Calculated properties

SiO2(101) (α-cristobalite, 4.9 single silanols/nm²), reaction O-AlEt2* + H2O2 → O-AlEt(OOH)* + C2H6 (co-reactant's ligand exchange; following O-H* + AlEt3 → O-AlEt2* + C2H6; the grafted Al is bonded to one O and one OH of the surface), simulation cell of area 1.63 nm²
functional: transition-state theory on HSE06-D3(BJ)//r2SCAN+rVV10 with a CCSD(T) cluster correction
remark: r2SCAN+rVV10 missed its lab check on barriers
log10(k/s⁻¹) from the adsorbed state at 300 °C: 5.1
log10(k/s⁻¹) from the adsorbed state at 400 °C: 6.2